According to BEEF-vdW, MnSrTeO6 (P312) has a mean electron mass of 1.14 electron masses.

At the r²SCAN+rVV10 level, a platinum dopant on a manganese site in Mn2MgO4 (Fddd) (1 out of 8) shows a net spin moment of the cell of 3 μB and a largest spin moment on one atom of 3.412 μB.